Simulation summary

compound & space group & functional & result \\
\hline
BaCaZn3 & Cmcm, #63 & r²SCAN & formation energy per atom -0.20 eV per atom \\
V2Rh & C2/m & r²SCAN & number of electrons in occupied 3d states per V atom 3.9; centre of gravity of the occupied V 3d states with respect to the Fermi energy -1.99 eV; number of electrons in occupied 4d states per Rh atom 8.2; centre of gravity of the occupied Rh 4d states with respect to the Fermi energy -3.62 eV \\